Crystal & Symmetry & System & Functional & Remark & Formation energy [eV] \\
\hline
tetragonal Au1 In2 Pd9 & P4/mmm & neutral V$_{\mathrm{Pd}}$ (site 2 of 4), 24 atoms per supercell, pure elements as reference & r²SCAN & - & 1.06 \\
rhombohedral B2 O6 Pb1 Zr1 & R$\bar{3}$ & neutral V$_{\mathrm{B}}$, 30 atoms per supercell, pure elements as reference & GGA-PBEsol & - & 9.58 \\
trigonal B2 Ca1 Pd8 Y1 & P$\bar{3}$1m & neutral Y$_{\mathrm{Pd}}$ (13-fold site), 36 atoms per supercell, pure elements as reference & PET-MAD-S 1.6 (machine-learned potential) & - & 0.52 \\
orthorhombic Mg1 Se1 Te3 Zn3 & Pmm2 & neutral V$_{\mathrm{Te}}$ (next to 4 Zn), 32 atoms per supercell, pure elements as reference & LDA & doubtful: it includes the strain energy of another functional's geometry & 3.54 \\